Simulation summary

NdNi2In (Pmma); r2SCAN; incompressibility: 91 GPa
rhombohedral Bi2Te3 (R-3m); optB86b-vdW; D_calc: 7.66 g/cm3; energy relative to competing phases: -55 meV atom⁻¹; vs expt.: density = 7.86 g/cm³ (tetradymite structure, from X-ray cell)
PbZr7O16 (P1); r2SCAN; magnetic moment per atom: 0.00 μB per atom
Nb10Ge6S (P-31m); r2SCAN; magnetic moment per atom: 0.00 μB per atom